According to WC, BaCaZnTe3 (Cmcm) (+6.75% shear strain between [001] and [100]) has a theoretical E_g^dir of 1.356 eV.